First-principles data

Task: estimate the r2SCAN+rVV10 result for the band of the Al-O stretch of O bonded to Al and Hf (one mode per cell) at the reacting site after the step HfCl3* → HfCl2* + Cl* (earlier: HfCl4 dissociates at its bond to Cl) on clean alpha-Al2O3 (0001) (1.4 nm² surface cell) (remark: such values missed their lab check in r2SCAN+rVV10; other bonds also changed, which the equation doesn't show; the product may have lower forms; less sure, as it couples to atoms that were held).
Answer: harmonic vibrational frequency 818 cm^-1

Task: estimate the HSE06+D3(BJ)//r2SCAN+rVV10 result for W_n (n = 4) on bare rutile-phase TiO2(110) (lowest-energy structure found, unreacted with the surface) (remark: the same calculation in r2SCAN+rVV10 missed its lab check; rests on an intact structure that is metastable against reacting with the surface; the program warned about an electronic state; depends on the slab's thickness).
Answer: average adatom–adatom binding energy per atom of the cluster, isolated-adatom reference (positive = attractive) 2.00 eV and reaction energy for dissociation into adsorbed fragments of 2 and 2 atoms 2.66 eV

Q: What does LAK on r2SCAN geometries give for an In atom (bonded to 6 O; 2.92 Å from the defect) at interstitial H (charge -1; as H on metal; nearest metals Ga at 1.7 Å, In at 2.1 Å, In at 2.1 Å, In at 2.9 Å and Ga at 3.2 Å) in amorphous In-Ga-Zn oxide (In:Ga:Zn = 3:2:1) (remark: such values missed their lab check, which had only other elements; a learned potential made the glass; usually not the lowest form at this charge)?
A: The ¹¹⁵In quadrupolar coupling constant C_Q is 142 MHz.

Q: What does DFT-HSE06 give for Cl on O's site next to Hf on Zr's site in monoclinic ZrO2 (P21/c) (charge 0, spin 1/2, on the O site with 3 Zr at a mean 2.09 Å, about C1 symmetry, nucleus: Zr with 7 O at 2.06 to 2.29 Å, 3.12 Å from the atom with the most spin)?
A: The Voronoi spin population of the atom is 0.173 electrons, the PAW-sphere s spin population of the atom is 0.011 electrons, the p-projected spin magnetization within the atom's PAW sphere is 0.001 electrons, the d-orbital spin population in the atom's PAW sphere is 0.120 electrons and the f component of the site's PAW-sphere spin magnetisation is 0.001 electrons.

Task: estimate the harmonic transition-state theory on r2SCAN+rVV10//rev-vdW-DF2 result for SiHCl3(ads) → SiCl3(ads) + H(ads) over EtCp-precovered (1.9 per nm²) Co/Si-terminated CoSi(100) (supercell area of 1.56 nm²) (remark: the same calculation in rev-vdW-DF2 missed its lab check on clean surfaces' barriers; any barrier to entering the layer is left out; the slab's lower magnetic state isn't used; may be too fast, as any rise to the separated fragments isn't counted).
Answer: log₁₀ of the reaction probability per gas-surface collision at 300 °C, without blocking by the layer -2.3

Q: What does RPBE//rev-vdW-DF2 give for dissociation of adsorbed SiBr2I2 into SiBrI2* and Br* on Si-terminated Mo5Si3(110) (remark: a much lower path may exist; DFT didn't follow the whole path)?
A: The activation energy from the adsorbed reactant is 1.08 eV and the TS energy vs. gas-phase reactant is 0.46 eV.

Q: What does r2SCAN-D4//ωB97X-D3(BJ) give for an intermediate of the gas-phase ligand exchange TaH2I3 + BH3 → TaH3I2 + BH2I (singlet, with both the old and the new bonds) (remark: not checked against measurements)?
A: The enthalpy minus the summed enthalpies of the isolated reactants, all at 298 K is -103.9 kJ mol⁻¹.

Task: estimate the LAK on r2SCAN geometries result for an O atom (bonded to 1 In and 3 Zn; 3.35 Å from the defect) at interstitial H (charge +1; as a hydroxyl; nearest metals Zn at 2.4 Å, In at 2.5 Å, Zn at 2.5 Å, In at 2.6 Å and Zn at 3.0 Å) in amorphous In-Zn oxide (In:Zn = 1:3) (remark: such values missed their lab check; a learned potential made the glass).
Answer: ¹⁷O quadrupole coupling constant (C_Q) 0.97 MHz

Q: What does HSE06 on r2SCAN geometries give for an O atom (bonded to 3 In and 1 Zn at 2.02 to 2.18 Å) in amorphous In-Ga-Zn oxide (In:Ga:Zn = 4:1:1) (defect-free, quenched sample 5) (remark: such values missed their lab check; a learned potential made the glass)?
A: The ¹⁷O quadrupole coupling constant (C_Q) is -2.65 MHz.

Q: What does r2SCAN+rVV10 give for layered hexagonal AlN co-doped with 16.7 cat% Zn and 16.7 cat% Ge, held flat (zero pressure, one Al32Zn8Ge8N48 SQS)?
A: The effective coordination number of Al is 4.3, the average first-shell bond length of Al is 1.938 Å, the effective coordination number of Zn is 4.4, the average first-shell bond length of Zn is 2.051 Å, the effective coordination number of Ge is 4.2 and the average first-shell bond length of Ge is 1.912 Å.

Q: What does RPBE//r2SCAN+rVV10 give for the reaction Si-H* + BMe3 → Si-BMe2* + CH4 (ligand exchange on a hydrogen-ended surface) on H-terminated Si(100)-(2×1) with one H per dimer atom (cell area 1.18 nm²) (remark: not checked against measurements)?
A: The reactant adsorption energy (negative if bound) is 0.21 eV, the reaction energy after byproduct desorption, relative to the separated reactants is 0.07 eV, the reaction energy from isolated reactants to adsorbed products (before desorption) is 0.22 eV and the gaseous product desorption energy is -0.15 eV.

Task: estimate the DFT-r2SCAN result for cadmium incorporated on the gallium sublattice neighboring oxygen incorporated on the phosphorus sublattice in zinc blende GaP (F-43m) (0 charge state, C_3v configuration).
Answer: mean bond length d_O–Ga from the defect O to its 3 nearest Ga atoms (64-atom host supercell, 1×1×1 k-mesh) 2.071 Å and total spin magnetic moment 0 μB